DFT-HSE06 run on rutile SnO2, F–In defect pair (FO–InSn), charge +1, spin 1/2, about Cs symmetry, nucleus: Sn with 6 O at 2.04 to 2.09 Å, 4.79 Å from the atom with the most spin, mean of 2 alike (remark: the isotropic part lacks core polarization) finished: ¹¹⁹Sn isotropic hyperfine parameter = 16.7 MHz, axial component b of the tin-119 hyperfine tensor (A∥ = A_iso + 2b) = -0.89 MHz